Computed values

With r2SCAN+U+rVV10, we obtain for Fe2PdCl6 (C2/c) an electric field gradient (EFG) V_zz at iron nuclei of 17.3 ×10²¹ V/m² and a (V_xx − V_yy)/V_zz at the Fe site of 0.20.
Calculations on C3H5KO4 (P21/c) with DFT-HSE06 yield a calculated E_g of 6.94 eV.